Calculated properties

When Sn2GeO4 in P2_1, #4 is calculated with r2SCAN+rVV10, the magnetic moment is 0.00 μB per atom.

When Zn2O in I-4m2, #119 is calculated with r2SCAN meta-GGA, the magnetic moment is 0.00 μB per atom.

When Y2Sc3Ni3 in P4mm is calculated with r2SCAN meta-GGA, the magnetic moment is 0.00 μB per atom.

We ran r2SCAN+rVV10 on SnVO3F in Pmn21 (remark: the magnetic order is undecided) and found that its magnetic moment is 0.33 μB per atom.

When U4Co4GaAl in Pmmm is calculated with r2SCAN meta-GGA (remark: the magnetic order is undecided), the magnetic moment is 0.00 μB per atom.

When La2MgPtSe5 in Cc, #9 is calculated with r2SCAN+rVV10, the magnetic moment is 0.00 μB per atom.

We ran r2SCAN meta-GGA on AgPtAuO2 in P2/m, #10 and found that its magnetic moment is 0.00 μB per atom.

When PtInSi in P4/nmm, #129 is calculated with r2SCAN meta-GGA, the magnetic moment is 0.00 μB per atom.

When HgBe4Se5 in Pna21 is calculated with r2SCAN+rVV10, the magnetic moment is 0.00 μB per atom.

We ran r2SCAN meta-GGA on SrZrSi in P2_1/m, #11 (remark: the magnetic order is undecided) and found that its magnetic moment is 0.02 μB per atom.

We ran r2SCAN meta-GGA on Y3MnFe2C6 in Amm2, #38 and found that its magnetic moment is 0.51 μB per atom.

We ran r2SCAN+U on LaThMo2O7 in Imma and found that its magnetic moment is 0.45 μB per atom.

We ran r2SCAN+rVV10 on Ta3Bi in P4/mmm, #123 and found that its magnetic moment is 0.00 μB per atom.

We ran r2SCAN meta-GGA on elpasolite Rb2NaAlF6 and found that its magnetic moment is 0.00 μB per atom.

We ran r2SCAN meta-GGA on Au2GeMoO6 in P4/nmm, #129 and found that its magnetic moment is 0.00 μB per atom.

We ran r2SCAN+rVV10 on CoGeS4 in P-1, #2 and found that its magnetic moment is 0.00 μB per atom.

We ran r2SCAN meta-GGA on MnCoB in Ima2, #46 and found that its magnetic moment is 1.36 μB per atom.

We ran r2SCAN meta-GGA on hexagonal CoNiP (remark: the magnetic order is undecided) and found that its magnetic moment is 0.00 μB per atom.

We ran r2SCAN meta-GGA on LaGaTeO6 in P-31c and found that its magnetic moment is 0.00 μB per atom.

When TiCF7 in P2, #3 is calculated with r2SCAN+U+rVV10, the magnetic moment is 0.00 μB per atom.

We ran r2SCAN+rVV10 on MnTiTe2 in Pmna, #53 and found that its magnetic moment is 0.00 μB per atom.

When HgBeS2 in I-42d, #122 is calculated with HSE06 hybrid DFT, the magnetic moment is 0.00 μB per atom.

When cubic potassium tantalum oxide is calculated with DFT (PBEsol), the magnetic moment is 0.00 μB per atom.

We ran r2SCAN meta-GGA on CrAu7Bi in Pmmn and found that its magnetic moment is 0.00 μB per atom.

We ran r2SCAN+U on NaMnScO3 in R3m, #160 and found that its magnetic moment is 0.00 μB per atom.

We ran r2SCAN+rVV10 on BeSi2O5 in Aem2 and found that its magnetic moment is 0.00 μB per atom.

We ran r2SCANh on K7PbBi2B15O30 in R32, #155 and found that its magnetic moment is 0.00 μB per atom.

We ran DFT (PBEsol) on Mn2B5 in C2/m, #12 and found that its magnetic moment is 0.00 μB per atom.

When Al4As2Se3 in P2_1, #4 is calculated with r2SCAN+rVV10, the magnetic moment is 0.00 μB per atom.

When Rh5(BF4)F14 in P-1, #2 is calculated with r2SCAN meta-GGA, the magnetic moment is 0.00 μB per atom.

We ran r2SCAN+rVV10 on Pt2CrO7 in P21/c (remark: the magnetic order is undecided) and found that its magnetic moment is 0.10 μB per atom.

We ran r2SCAN+rVV10 on Fe2PdS4 in Imma and found that its magnetic moment is 0.12 μB per atom.